DFT results

| Crystal | System | Theory | Remark | Vacuum-referenced Os 4f7/2 core-level binding energy calibrated against one experimental peak [eV] |
|---|---|---|---|---|
| gaseous osmium tetroxide (OsO4) | Os atom (bonded to 4 O), isolated molecule | HSE06 ΔSCF on r2SCAN+rVV10 geometries | its lab check passed, but lacked some of these elements; its calibration, in a metal, may not carry over; functionals disagree widely; less sure for a transition metal in a compound | 65.69 |